Computed values

crystal, system, method, remark, result
isolated Ba⁰–Os⁰ atom pair, "lowest electronic state found, the interaction energy over the bare nuclei's repulsion", scalar-relativistic r²SCAN, "not checked against measurements; lacks spin-orbit coupling, which matters here", screening function (1.2 Å apart) 0.00247; screening function (1.3 Å apart) 0.00166; screening function (1.4 Å apart) 0.00110; screening function (1.5 Å apart) 0.000701; screening function (1.6 Å apart) 0.000424; screening function (1.8 Å apart) 0.000107
an isolated pair of neutral He and Zr atoms, "lowest electronic state found, the interaction energy over the bare nuclei's repulsion", scalar-relativistic r²SCAN, not checked against measurements; r2SCAN's free Zr atom has a configuration that isn't the lowest in CCSD(T), screening function (2 Å apart) 0.000358; screening function (2.2 Å apart) 0.000196; screening function (2.4 Å apart) 0.000139
isolated Al⁰–Ni⁰ atom pair, "lowest electronic state found, the interaction energy over the bare nuclei's repulsion", scalar-relativistic r²SCAN, not checked against measurements, screening function (1.1 Å apart) 0.00647; screening function (1.2 Å apart) 0.00424; screening function (1.3 Å apart) 0.00271; screening function (1.4 Å apart) 0.00162; screening function (1.5 Å apart) 0.000831; screening function (1.6 Å apart) 0.000253
isolated Na⁰–Ag⁰ atom pair, "lowest electronic state found, the interaction energy over the bare nuclei's repulsion", scalar-relativistic r²SCAN, not checked against measurements, screening function (1.8 Å apart) 0.000403; screening function (2 Å apart) -4.37e-05; screening function (2.2 Å apart) -0.000303
isolated F⁰–K⁰ atom pair, "lowest electronic state found, the interaction energy over the bare nuclei's repulsion", scalar-relativistic r²SCAN, not checked against measurements, screening function (0.4 Å apart) 0.132; screening function (0.45 Å apart) 0.112; screening function (0.5 Å apart) 0.0944; screening function (0.6 Å apart) 0.0629; screening function (0.7 Å apart) 0.0411; screening function (0.8 Å apart) 0.0272
isolated Al⁰–Cr⁰ atom pair, "lowest electronic state found, the interaction energy over the bare nuclei's repulsion", scalar-relativistic r²SCAN, not checked against measurements, screening function (1.6 Å apart) 0.00189; screening function (1.8 Å apart) 0.000781; screening function (2 Å apart) 0.000105; screening function (2.2 Å apart) -0.000273; screening function (2.4 Å apart) -0.000492
isolated C⁰–Ar⁰ atom pair, "lowest electronic state found, the interaction energy over the bare nuclei's repulsion", scalar-relativistic r²SCAN, not checked against measurements, screening function (0.1 Å apart) 0.524; screening function (0.125 Å apart) 0.462; screening function (0.15 Å apart) 0.411; screening function (0.2 Å apart) 0.331; screening function (0.25 Å apart) 0.266; screening function (0.3 Å apart) 0.213
isolated H⁰–Lu⁰ atom pair, "lowest electronic state found, the interaction energy over the bare nuclei's repulsion", scalar-relativistic r²SCAN, not checked against measurements, screening function (0.7 Å apart) 0.0279; screening function (0.8 Å apart) 0.0192; screening function (0.9 Å apart) 0.0131; screening function (1 Å apart) 0.00861; screening function (1.1 Å apart) 0.00515; screening function (1.2 Å apart) 0.00240